Q: What does r2SCAN+U give for LuCr2O7 (P1) (remark: the magnetic order is undecided)?
A: The magnetization M is 0.1 μ_B/atom.

Task: estimate the DFT (r2SCAN) result for Sr2Au9Cd8 (R-3m).
Answer: magnetization M 0.0 μ_B/atom